formula, symmetry, method, lowest optical phonon at the zone centre (negative if imaginary) [cm⁻¹]
ZnSn3O4, I4mm, MACE-MPA-0+D3(BJ) (machine-learned potential), 77.05